HSE06 + transition-state theory with r²SCAN prefactors run on interstitial H in a non-crystalline In-Sn-Zn mixed oxide (In:Sn:Zn = 1:1:1 by moles of metal), structure 5, 150 atoms per cell (remark: a learned potential made the glass; the activation energy is too high, to judge by measurements on In-Ga-Zn oxides) finished: activation energy Ea for diffusion of the defect with charge +1 between 100 and 400 °C = 1.38 eV, log D0 (base 10, D0 in cm²/s) from the Arrhenius relation D = D0 exp(-Ea/kT), q = +1, 100 to 400 °C = -0.6
HSE06 + transition-state theory with r²SCAN prefactors run on interstitial H in amorphous In-Sn-Zn oxide (In:Sn:Zn = 3:1:2), 145-atom sample no. 3 (remark: a learned potential made the glass; the activation energy is too high, to judge by measurements on In-Ga-Zn oxides) finished: activation energy Ea for diffusion of the defect with charge +1 between 100 and 400 °C = 1.11 eV, log D0 (base 10, D0 in cm²/s) from the Arrhenius relation D = D0 exp(-Ea/kT), q = +1, 100 to 400 °C = -1.3